DFT results

formula	symmetry	case	functional	remark	result
Mo6V	R-3m	-	LDA	-	density of states within about 0.2 eV of the Fermi level 0.523 states/eV per atom
NiRu2Sc3(110) surface	P4/mmm	d_slab = 4.5 Å	r2SCAN	-	density of states within about 0.2 eV of the Fermi level 0.708 states/eV per atom
YRu4P2	P42/mnm	(001) surface, 7.5 Å film	r2SCAN	-	density of states within about 0.2 eV of the Fermi level 0.990 states/eV per atom
ordered Zr0.5Ti0.5As(11-20) surface	R3m	d_slab = 7.3 Å	MS-B86bl	-	density of states within about 0.2 eV of the Fermi level 0.563 states/eV per atom
ordered Ba2As0.5P0.5(101) surface	P4/mmm	d_slab = 17.6 Å	MS-PBEl	-	density of states within about 0.2 eV of the Fermi level 0.572 states/eV per atom
NiFe3	R-3m	-	r2SCAN+rVV10	-	density of states within about 0.2 eV of the Fermi level 0.541 states/eV per atom; mean Fermi velocity 4.752 10⁵ m/s; spin polarisation near the Fermi level -51.31 %; largest spin moment on one atom 2.852 μB
Zn3PdY3Ge2(10-10) surface	P-62m	d_slab = 5.9 Å	PBEsol	-	density of states within about 0.2 eV of the Fermi level 0.646 states/eV per atom
NiY2As2	P6_3/mmc	-	r2SCAN+rVV10	-	density of states within about 0.2 eV of the Fermi level 0.244 states/eV per atom
In3AgAu2YCa2(010) surface	Amm2	d_slab = 13.5 Å	AM05	doubtful	density of states within about 0.2 eV of the Fermi level 0.624 states/eV per atom
Pd5Al6	C2/m	(010) surface, 12.6 Å film	HSE06	-	density of states within about 0.2 eV of the Fermi level 0.274 states/eV per atom
InZr4Sc(010) surface	Cmmm	d_slab = 7.1 Å	WC	-	density of states within about 0.2 eV of the Fermi level 1.883 states/eV per atom
U2SbN2(11-20) surface	P-3m1	d_slab = 7.6 Å	LDA	-	density of states within about 0.2 eV of the Fermi level 2.159 states/eV per atom; spin polarisation near the Fermi level 77.54 %; largest spin moment on one atom 1.059 μB